Formula  Space group  Case  Theory  Remark  Overall reaction energy per atom removed [eV]
fluorinated rutile SnO₂ (110) facet with 9.3 × 10¹⁴ F atoms/cm²  -  reaction Sn* + 4 F* + 2 Ga(NMe2)3(g) → Sn vacancy + SnF2(NMe2)2(g) + 2 GaF(NMe2)2(g) at a top Sn atom (originally bonded to 5 O and 1 F), 1.29 nm² surface cell  RPBE//r²SCAN+rVV10  r2SCAN+rVV10 missed its lab check on which materials etch; sensitive to the slab's thickness  1.87
β-ZrF4(100) with one added ZrF4 unit  -  reaction Zr* + 4 F* + 4 HCOOH(g) → Zr(HCOO)4(g) + 4 HF(g) at the added Zr atom (originally bonded to 6 F), 1.54 nm² cell  HSE06-D3(BJ)//r²SCAN+rVV10  r2SCAN+rVV10 missed its lab check on which materials etch  2.52
amorphous HfOF2  -  reaction Hf* + 4 F* + TMEDA(g) → Hf vacancy + HfF4(TMEDA)(g) (TMEDA = tetramethylethylenediamine) at a top Hf atom (originally bonded to 6 F), 1.39 nm² cell  rev-vdW-DF2//r²SCAN+rVV10  not checked against measurements; one site of one small amorphous model  0.41
LaCl₃ (bulk)  P63/m  etch reaction LaCl3(s) + 3 H2O(g) → La(OH)3(g) + 3 HCl(g)  rev-vdW-DF2//r²SCAN+rVV10  only r2SCAN+rVV10 has a lab check's verdict  4.96